Calculated properties

GeNbTa (P$\bar{6}$2m) / PET-OMat-S (machine-learned potential) / bulk modulus B$_0$: 187 GPa
Ni$_7$Ta (P$\bar{6}$m2) / r²SCAN / bulk modulus B$_0$: 233 GPa
Au$_8$CdZn$_2$ (C2/m) / MACE-MPA-0 (machine-learned potential) / bulk modulus B$_0$: 112 GPa
CrNb$_3$Zr$_2$ (R$\bar{3}$m) / PET-OMat-S (machine-learned potential) / bulk modulus B$_0$: 143 GPa
Al$_3$Ga$_2$InP$_6$ (P3m1) / r²SCAN / bulk modulus B$_0$: 85 GPa
InSc2CSn (P4/mmm) / PET-OMAD-S (machine-learned potential) / bulk modulus B$_0$: 91 GPa
CdCoO$_2$ (P4/mmm) / vdW-DF2 / bulk modulus B$_0$: 121 GPa
KLuO$_2$ (P6$_3$/mmc), pressure: 10 GPa / r²SCAN / bulk modulus B$_0$: 139 GPa
AsBeRb (P6$_3$/mmc), at the lattice parameters of RbBeP / PET-OMAD-S (machine-learned potential) / bulk modulus B$_0$: 53 GPa
SrCa4Bi2O2 (Pmm2) / GGA-PBEsol / bulk modulus B$_0$: 52 GPa
Fe$_2$MnPb$_3$ (Cmmm) / PET-OMat-S (machine-learned potential) / bulk modulus B$_0$: 48 GPa
AlCo$_7$ (Fm$\bar{3}$m) / GGA-PBEsol / bulk modulus B$_0$: 222 GPa